GeSi3O8 in C2/m, +1% biaxial strain in the (100) plane; HSE06@PBE; calculated bandgap: 5.71 eV
CuI₃Tl in P6₃/mmc, No. 194; GGA-PBEsol; crystallographic density Dx: 6.827 g cm⁻³; avg. NN distance rNN: 2.939 angstrom; lattice parameter a: 7.471 angstrom; lattice parameter c: 6.528 angstrom; average Tl-site bond length (12 nearest neighbors): 3.812 angstrom
I₃K₆N in Fm3̄m, No. 225, at the lattice parameters of Tl₆NI₃; GGA-PBEsol; avg. NN distance rNN: 2.947 angstrom; d_avg (K site to first-shell neighbours): 2.570 angstrom
InCuSn2 in P-6m2; PET-OMat-S (machine-learned potential) (remark: without LO-TO splitting); highest phonon wavenumber at q = 0 (without LO–TO splitting): 177 1/cm
S₃TeV₂ in Imm2, No. 44; DFT-LDA (remark: doubtful: it includes the strain energy of another functional's geometry); E_f: -1.01 eV atom⁻¹
Fe2Co3Ni3 in P4mm; EAM (force field); mean atomic volume: 11.2 A^3/atom
HfNbCN in R3m, on the lattice of TiNbCN; rSCAN; electronic DOS in a window of about ±0.2 eV centered on the Fermi energy: 0.285 states/eV per atom; Fermi-surface average of vF: 7.445 10⁵ m/s
rock-salt BrNa, +3% uniaxial deformation along [001], cell otherwise fixed; PBEsol+D3(BJ); strain energy: 3.508 meV atom⁻¹; uniaxial stress σ (positive in tension): 1.442 GPa